DFT results

Crystal	System	Method	Remark	Log10 of the net rate per site in s⁻¹, ignoring competing reactions (250 °C)	Log10 of the net rate per site in s⁻¹, ignoring competing reactions (350 °C)
amorphous HfO2 with 6.7 OH per nm²	reaction HfI4 → HfI4* (between the inhibitors) at a full inhibitor layer of (dimethylamino)trimethylsilane (bound by SiMe3(NMe2) + H* → SiC3H9* + C2H7N; 2.5 per nm²), less one molecule per cell,, 1.19 nm² cell, gas at 10 Pa	transition-state theory on rev-vdW-DF2//r2SCAN+rVV10	not checked against measurements; a higher saddle may lie on the way; a lower path may exist; from a constrained structure, not a true saddle; one patch of a glass that a learned potential made; the top may be a constrained point on the way into the layer; with estimated vibrations	0.3	-1.2